We ran DSH on tetragonal K$_2$CdSnS$_4$ (space group I$\bar{4}$2m, No. 121) (P = 4.5 GPa) and found that its calculated smallest direct gap is 4.087 eV.

When CaCl2-type PtO$_2$ (uniaxial [001] strain of -4.5%) is calculated with DFT-r2SCAN, the calculated smallest direct gap is 1.132 eV.